DFT results

formula	symmetry	system	method	remark	surface energy σ [J m-2]
(10-10) Ca₃RhIn₃Ge₂ surface	P-62m, #189	6.3 Å thin film	MACE-MPA-0 (machine-learned potential)	-	0.81
(1 1 0) ZnInSn surface	F-43m, #216	9.3 Å thin film	r²SCAN	-	0.49
(1 1 0) Al₂CS surface	I-42d, #122	7.1 Å thin film	rMS-RPBEl	doubtful: it includes the strain energy of another functional's geometry	1.43
(0 0 1) CaZnP surface	C2/m, #12	6.3 Å thin film	r²SCAN-L	doubtful: it includes the strain energy of another functional's geometry	0.56
(1 0 0) HgGeSe surface	P2₁/m, #11	11.8 Å thin film	SCAN+rVV10	doubtful: it includes the strain energy of another functional's geometry	0.32
(1 0 0) Zr₂TaGe₂ surface	P4/mbm, #127	3.5 Å thin film	PET-OMAD-S (machine-learned potential)	-	2.40
(10-10) La₄AgZn₂Al surface	R-3m, #166	4.6 Å thin film	HSE	doubtful: it includes the strain energy of another functional's geometry	0.92
(10-11) Ta₂Nb₅ surface	R-3m, #166	7.9 Å thin film	GGA-PBEsol	-	2.73
(1 1 0) Rb₂PdCl₃I surface	Amm2, #38	10.3 Å thin film	GGA-PBEsol	-	0.17
(1 0 0) La₂Au₂Ga surface	P4/mbm, #127	11.8 Å thin film	r²SCAN+SOC	doubtful: it includes the strain energy of another functional's geometry	1.11
(1 0 0) InAl₂P₂As surface	I-4m2, #119	4.0 Å thin film	r²SCAN	-	0.69
(11-20) BaPtZnIn surface	R3m, #160	9.0 Å thin film	r²SCAN	-	0.73